DFT results

Au2Ag3 (#12) by SOGGA -> mean density of states in a window of roughly ±0.2 eV centred on EF 0.259 states/eV per atom
LaCuAl6 (#123) by LDA -> mean density of states in a window of roughly ±0.2 eV centred on EF 0.270 states/eV per atom
BaNiBiO6 (#149), same cell size and shape as BaPtBiO6 by r2SCAN -> mean density of states in a window of roughly ±0.2 eV centred on EF 0.856 states/eV per atom, near-EF spin polarization -98.19 %, max. atomic spin moment ms 0.147 Bohr magnetons
Mg2CoSn (#194), -2% [11-20] uniaxial strain by v2-sregTM -> mean density of states in a window of roughly ±0.2 eV centred on EF 0.546 states/eV per atom
Zr3SSe3Te2 (P3m1) by r2SCAN -> mean density of states in a window of roughly ±0.2 eV centred on EF 0.180 states/eV per atom
ScNbC2 (#166), same cell size and shape as TiNbC2 by PBEsol -> mean density of states in a window of roughly ±0.2 eV centred on EF 0.151 states/eV per atom, ⟨vF⟩ 5.319 10⁵ m/s, direction-averaged Drude plasma frequency 3.424 eV, ħω_p,ab 3.361 eV, free-carrier plasma energy in the c direction 3.546 eV, bulk resistivity × MFP, directional mean 25.51 10⁻¹⁶ Ω m²
MoV2C2 (R-3m) by TPSS -> mean density of states in a window of roughly ±0.2 eV centred on EF 0.756 states/eV per atom
Ca2PtAuP2 (#187), (001) biaxial strain, ε = +3% by PBEsol+SOC -> mean density of states in a window of roughly ±0.2 eV centred on EF 0.283 states/eV per atom
hexagonal close-packed Ti, (10-10) biaxial strain, ε = +2.4% by vdW-DF -> mean density of states in a window of roughly ±0.2 eV centred on EF 1.276 states/eV per atom, ⟨vF⟩ 2.506 10⁵ m/s, total energy per atom referenced to zero strain 11.33 meV atom⁻¹, average in-plane stress (tensile positive) 4.016 GPa
Zr3C2 (#164), (11-20) biaxial strain, ε = +0.75% by HSE06 -> mean density of states in a window of roughly ±0.2 eV centred on EF 0.425 states/eV per atom, total energy per atom referenced to zero strain 1.700 meV atom⁻¹, average in-plane stress (tensile positive) 2.288 GPa
Ti2CSi MAX phase, (0001) biaxial strain, ε = +1% by SCAN -> mean density of states in a window of roughly ±0.2 eV centred on EF 0.376 states/eV per atom, total energy per atom referenced to zero strain 2.718 meV atom⁻¹, average in-plane stress (tensile positive) 3.177 GPa
Ta3Mo (Cmcm) by TPSS -> mean density of states in a window of roughly ±0.2 eV centred on EF 1.021 states/eV per atom
Nb5Ir (#65) by MS1 -> mean density of states in a window of roughly ±0.2 eV centred on EF 0.558 states/eV per atom
TiTa4Mo (#12), -0.75% [100] uniaxial strain by GAM -> mean density of states in a window of roughly ±0.2 eV centred on EF 1.249 states/eV per atom
HfZr2CN2 (Imm2) by r2SCAN+rVV10 -> mean density of states in a window of roughly ±0.2 eV centred on EF 0.267 states/eV per atom
BaSi2 (#191) by r2SCAN -> mean density of states in a window of roughly ±0.2 eV centred on EF 0.581 states/eV per atom, ⟨vF⟩ 5.967 10⁵ m/s, energy relative to the P-3m1 phase 33.18 meV atom⁻¹
V4MoAl (#123), at 4 GPa by PBEsol+SOC -> mean density of states in a window of roughly ±0.2 eV centred on EF 0.802 states/eV per atom
B2 NiAl (#221) by MS-PBEl -> mean density of states in a window of roughly ±0.2 eV centred on EF 0.414 states/eV per atom, ⟨vF⟩ 7.022 10⁵ m/s
MnP-type NiGe, +1.6% biaxial strain parallel to (010), zero out-of-plane strain by AM05 -> mean density of states in a window of roughly ±0.2 eV centred on EF 0.314 states/eV per atom, total energy per atom referenced to zero strain 6.179 meV atom⁻¹, average in-plane stress (tensile positive) 4.621 GPa
PtTe5 (#65), at 1.5 GPa by r2SCAN-L -> mean density of states in a window of roughly ±0.2 eV centred on EF 0.321 states/eV per atom
MgNi2AuN (P4/mmm) by HSE06 -> mean density of states in a window of roughly ±0.2 eV centred on EF 0.387 states/eV per atom
ZrTi3Si4 (Cm) by WC -> mean density of states in a window of roughly ±0.2 eV centred on EF 0.382 states/eV per atom
MgHfPtZn (#216), +1.5% biaxial strain parallel to (001), zero out-of-plane strain by rSCAN -> mean density of states in a window of roughly ±0.2 eV centred on EF 0.448 states/eV per atom, ⟨vF⟩ 4.622 10⁵ m/s
InRuAs (#189) by SCAN -> mean density of states in a window of roughly ±0.2 eV centred on EF 0.611 states/eV per atom
B1 ZrC, +2% [111] uniaxial strain by rSCAN -> mean density of states in a window of roughly ±0.2 eV centred on EF 0.136 states/eV per atom, total energy per atom referenced to zero strain 6.492 meV atom⁻¹, applied uniaxial stress (σ > 0 for tension) 8.050 GPa
AgAl3 (#129) by MS2 (remark: doubtful: the k-mesh, or the interpolation on it, may be too coarse) -> mean density of states in a window of roughly ±0.2 eV centred on EF 0.305 states/eV per atom
In4BAs5 (#160), same cell size and shape as Ga4BAs5 by HSE06 -> mean density of states in a window of roughly ±0.2 eV centred on EF 0.027 states/eV per atom
Ga2Al3N3P2 (#160) by PBEsol -> mean density of states in a window of roughly ±0.2 eV centred on EF 0.110 states/eV per atom
HfPt2Cu (#139) by LDA -> mean density of states in a window of roughly ±0.2 eV centred on EF 0.366 states/eV per atom, ⟨vF⟩ 5.801 10⁵ m/s
WNi3 (#194) by PBEsol -> mean density of states in a window of roughly ±0.2 eV centred on EF 0.949 states/eV per atom, G_VRH 106.2 GPa, E_Hill 281.3 GPa, energy relative to the I4/mmm phase 45.88 meV atom⁻¹, ν_VRH 0.325, aggregate compressional wave velocity VP 5.622 km s⁻¹
Cu2Si (#225), same cell size and shape as Cu2Ge by r2SCAN-L -> mean density of states in a window of roughly ±0.2 eV centred on EF 0.407 states/eV per atom, ⟨vF⟩ 9.926 10⁵ m/s
Cr3SnGe2 (P6/mmm) by rSCAN -> mean density of states in a window of roughly ±0.2 eV centred on EF 0.812 states/eV per atom